Calculations on an In atom (bonded to 4 O; to 5 O without the defect; 3.27 Å from the defect) at an O vacancy holding two H (charge +2; as one H on metal and a hydroxyl; the missing O was bonded to 2 In and 1 Ga; nearest metals In at 2.0 Å, In at 2.1 Å, Ga at 2.8 Å, Ga at 3.0 Å and Ga at 3.4 Å) in amorphous indium gallium zinc oxide with an atomic ratio of In:Ga:Zn = 3:2:1 with r²SCAN (remark: such values missed their lab check, which had only other elements; a learned potential made the glass) yield a C_Q(¹¹⁵In) of -297 MHz and a quadrupole asymmetry parameter η of 0.36. With LAK on r2SCAN geometries, we obtain for an In atom (bonded to 6 O; 3.49 Å from the defect) at an O vacancy holding one H (charge -1; as H on metal; the missing O was bonded to 4 In; nearest metals In at 2.1 Å, In at 2.2 Å, In at 2.3 Å, In at 2.4 Å and Ga at 2.7 Å) in amorphous In-Ga mixed oxide with a molar In-to-Ga ratio of 2:1 (remark: such values missed their lab check, which had only other elements; a learned potential made the glass; it may ionize in a larger cell; metals trap two of the electrons, and in HSE06 such forms are almost never as stable as charge +1; the sign means little, as η is near 1) a C_Q(¹¹⁵In) of -94 MHz.